First-principles data

formula, symmetry, functional, result
Ir3Mn, Pmmn, r2SCAN meta-GGA, η of the EFG at Mn 0.28
Ir3Mo3Rh2, Immm, r2SCAN meta-GGA, η of the EFG at Rh 0.02
BaCa2PtY, P4/mmm, r2SCAN meta-GGA, η of the EFG at Ca 0.09
AlGaPtRu, Pmmm, r2SCAN meta-GGA, η of the EFG at Ru 0.08; main component Vzz of the EFG tensor at Pt 19.3 ×10²¹ V/m²; η of the EFG at Pt 0.28